Compound  Space group  System  expt.  Functional  Remark  Result
tetragonal Mg2RhAu  P4/mmm, No. 123  neutral V_Rh, 32-atom cell, from the pure elements  -  HSE06  doubtful: it includes the strain energy of another functional's geometry  E_f 1.85 eV
monoclinic Mg3Cd3S5Se  Pm, No. 6  neutral V_Mg (site 1 of 3), 24-atom cell  -  TASK  doubtful: the moment doesn't fit the electron count, so bands are partly filled on this k-mesh  net spin magnetic moment per cell 1.523 μ_B; maximum local spin moment 0.342 μ_B
tetragonal Fe5GaGe2  I4/mmm, No. 139  neutral Ge_Ga, 32-atom cell, from the pure elements  -  PBEsol  -  E_f 0.00 eV
rutile GeO2  -  Nb_Ge, 1 in 16  undoped GeO2 (rutile, P42/mnm): band gap 4.68 eV  HSE06  -  calculated widest gap in the density of states around E_F 2.351 eV; calculated gap between the highest occupied and lowest unoccupied levels 1.208 eV; net spin magnetic moment per cell 1 μ_B; maximum local spin moment 0.557 μ_B
(100) tetragonal HfNb2Ga2 surface  P4/mbm, No. 127  17.5 Å film  -  PET-OMAD-S (machine-learned potential)  -  surface formation energy 2.41 J/m²
tetragonal LaY2In9  P4/mmm, No. 123  Pb_In (site 3 of 4), 1 in 18  -  PBEsol  -  substitutional energy 0.26 eV
(110) cubic MgHfNiCu surface  F-43m, No. 216  4.4 Å film  -  r2SCAN  -  surface formation energy 1.56 J/m²
LiF2H  R-3m  -  -  GW (G0W0@PBE)  -  calculated VBM–CBM gap 12.44 eV
LaO2  C2/m  (010) surface, 8.2 Å film  -  PBEsol  -  surface formation energy 0.99 J/m²
ordered PtS0.5Te1.5  -  two-dimensional structure  -  PBEsol  -  ionisation energy 4.73 eV
CdZn7S7Se  Pm  -  -  HSE06  -  calculated widest gap in the density of states around E_F 2.462 eV; calculated gap between the highest occupied and lowest unoccupied levels 2.462 eV
cubic Ag4SnBi  F-43m, No. 216  neutral V_Sn, 24-atom cell, from the pure elements  -  r2SCAN  -  E_f 0.25 eV
(100) orthorhombic BeHgS2 surface  Pna21, No. 33  12.8 Å film  -  PBEsol  -  conduction band minimum below the vacuum level 4.31 eV
(110) orthorhombic Rb2Co2NiS4 surface  Fmmm, No. 69  7.3 Å film  -  r2SCAN  -  surface formation energy 0.80 J/m²
rhombohedral ordered Mg0.25Hg0.5Zn0.25S  R3m, No. 160  -  -  r2SCAN  -  calculated min. direct gap 0.968 eV
(001) monoclinic Ir2Ni8Zn surface  C2/m, No. 12  10.9 Å film  -  HISS  doubtful: it includes the strain energy of another functional's geometry  surface formation energy -0.46 J/m²
cubic Ba2MgPtO6  Fm-3m, No. 225  -  -  r2SCAN  -  length of lattice vector a 8.086 angstrom
orthorhombic Ti2Ir13Rh  Amm2, No. 38  far pair  -  optB88-vdW  doubtful: it includes the strain energy of another functional's geometry  defect–defect interaction energy (negative if attractive) 0.088 eV
MgSb2F8  C2/m  sheet, 1 layer  -  r2SCAN+D3(BJ)  doubtful  m_e* 4.00 m_e
(11-20) trigonal LaAuAsH surface  P3m1, No. 156  10.8 Å film  -  PBEsol  -  slab thickness between the outermost nuclei 10.65 angstrom; shortest interatomic distance 1.716 angstrom
(110) orthorhombic Ba3Au3Ag2 surface  Cmcm, No. 63  8.8 Å film  -  r2SCAN  -  average DOS within approximately ±0.2 eV of the Fermi level 0.577 states/eV per atom
monoclinic BeCdZn2S4  Cm, No. 8  Cl_S (site 1 of 8), 1 in 16  -  MACE-MPA-0 (machine-learned potential)  -  substitutional energy 0.00 eV
(110) tetragonal WMn2Ga surface  P4/mmm, No. 123  8.4 Å film  -  PBEsol  -  surface formation energy 2.38 J/m²
monoclinic CrPt4Cu3  C2/m, No. 12  -  -  AM05  -  average DOS within approximately ±0.4 eV of the Fermi level 0.748 states/eV per atom; maximum local spin moment 2.369 μ_B
Hf2N2Se  P-3m1  -  -  r2SCAN  -  volume 15.0 Å³/atom
hexagonal TiAl3  P63/mmc, No. 194  neutral V_Ti, 48-atom cell  -  HSE06  -  average DOS within approximately ±0.4 eV of the Fermi level 0.329 states/eV per atom
monoclinic Y6Ru8BiSb  P2/m, No. 10  -  -  r2SCAN  -  formation energy per atom -0.31 eV atom⁻¹
tetragonal Mo2RhPt  P4/mmm, No. 123  neutral Mo_Pt, 32-atom cell  -  HSE06  -  average DOS within approximately ±0.4 eV of the Fermi level 0.515 states/eV per atom
cubic AuSnSb  P213, No. 198  -  -  r2SCAN+SOC  -  average DOS within approximately ±0.4 eV of the Fermi level 0.326 states/eV per atom
Ba2AuSi  R3m  (11-20) surface, 8.9 Å film  -  r2SCAN+SOC  doubtful: it includes the strain energy of another functional's geometry  surface formation energy 0.54 J/m²
(001) monoclinic CoGeO3 surface  C2/c, No. 15  9.9 Å film  -  r2SCAN+rVV10  doubtful: it includes the strain energy of another functional's geometry  surface formation energy 1.46 J/m²
(110) tetragonal Sc5Ni4Zn surface  P4/mmm, No. 123  8.9 Å film  -  SevenNet-0 (machine-learned potential)  -  surface formation energy 1.11 J/m²